Simulation summary

Q: What does LAK on r2SCAN geometries give for an O atom (bonded to 2 In and 1 Ga; 3.09 Å from the defect) at an O vacancy (charge 0; the missing O was bonded to 1 In and 2 Ga; nearest metals Ga at 1.4 Å, Ga at 1.5 Å, In at 2.3 Å, In at 3.3 Å and In at 3.7 Å) in a-InGaZnO₄ model prepared by cooling at 270 K/ps (remark: such values missed their lab check; a learned potential made the glass; includes a lasting rearrangement of the glass)?
A: The ¹⁷O quadrupole coupling constant (C_Q) is 4.79 MHz.